With r2SCAN, we obtain for a neutral N vacancy in In2Al2NP3 [P3m1] (32-atom cell) an avg. 1NN radial relaxation around the defect (+ outward, − inward) of -0.032 Å and a largest atomic shift in the host crystal of 0.479 Å.
With r2SCAN, we obtain for a neutral vacancy on the Cl sublattice (V_Cl) in tetragonal TiTl2FCl4 [P4/mmm, no. 123] (supercell size: 32 atoms) an avg. 1NN radial relaxation around the defect (+ outward, − inward) of 0.249 Å and a largest atomic shift in the host crystal of 0.249 Å.
With HSE06, we obtain for neutral antisite P on the Ga sublattice (P_Ga) in triclinic GaPOS3 [P1, no. 1] (supercell size: 36 atoms) an avg. 1NN radial relaxation around the defect (+ outward, − inward) of -0.168 Å and a largest atomic shift in the host crystal of 0.647 Å.
Calculations on a neutral vacancy on the Cu sublattice (V_Cu) in monoclinic CuAu4Pd3 [C2/m, no. 12] (supercell size: 32 atoms) with r2SCAN yield an avg. 1NN radial relaxation around the defect (+ outward, − inward) of -0.010 Å and a largest atomic shift in the host crystal of 0.023 Å.
Calculations on neutral antisite Y on the Au sublattice (Y_Au) (site 2 of 2) in tetragonal Au2PtY [I-4m2, no. 119] (supercell size: 36 atoms) with r2SCAN yield an avg. 1NN radial relaxation around the defect (+ outward, − inward) of 0.037 Å and a largest atomic shift in the host crystal of 0.162 Å.
With r2SCAN, we obtain for a neutral Li-on-Cd antisite in RbLiCdS2 [I-4m2] (25-atom cell) an avg. 1NN radial relaxation around the defect (+ outward, − inward) of -0.067 Å and a largest atomic shift in the host crystal of 0.085 Å.
Calculations on neutral antisite Au on the Y sublattice (Au_Y) in trigonal InAuY [P31m, no. 157] (supercell size: 27 atoms) with r2SCAN yield an avg. 1NN radial relaxation around the defect (+ outward, − inward) of -0.037 Å and a largest atomic shift in the host crystal of 0.211 Å.
With r2SCAN, we obtain for a neutral Ni vacancy in YNiAl4 [P21/m] (24-atom cell) an avg. 1NN radial relaxation around the defect (+ outward, − inward) of -0.055 Å and a largest atomic shift in the host crystal of 0.296 Å.